Computed values

| crystal | space group | case | functional | remark | computed band gap [eV] | measured |
|---|---|---|---|---|---|---|
| B1 Ge1 Li1 O4 | I-4, #82 | - | LAK | - | 5.69 | - |
| Hf1 S4 Se2 Sn2 | Cm, #8 | +1.2% (001) biaxial strain | r2SCAN+rVV10 | - | 0.71 | - |
| Ba1 Cu2 Hf1 S4 | I222, #23 | under uniaxial strain of +1.2% in the [100] direction | evGW0@r2SCAN | - | 2.27 | - |
| Ag2 Na1 Rb1 Se2 | P-3m1, #164 | - | SCAN | - | 0.34 | - |
| hafnium tungstate | C2/m, #12 | - | vdW-DF3-opt2 | - | 3.59 | - |
| tin ditelluride | P-3m1, #164 | - | SCAN+rVV10 | doubtful: it relaxed to a cell whose proportions differ from the given one's by over 8% | 0.00 | - |
| W3Mo3Al2C4 | P3m1 | - | HSE06 hybrid DFT | - | 0.00 | - |
| D022 VNi3 | I4/mmm | +1.5% biaxial strain in the (001) plane, other dimensions held | HSE06 hybrid DFT | - | 0.00 | - |
| Ta2C | Fd-3m | - | HSE06 hybrid DFT | - | 0.00 | Ta2C (hexagonal L'3 type, P63/mmc): band gap = 0 eV (a metal, no gap) |
| Hf1 S6 Si2 | P-31m, #162 | - | r2SCAN+D3(BJ) | - | 1.31 | - |
| VPtGe | P21/m | +3% biaxial strain in the (100) plane | r2SCAN meta-GGA | - | 0.00 | - |
| Zr2NbMoN4 | Pmm2 | - | MS-PBEl | - | 0.00 | - |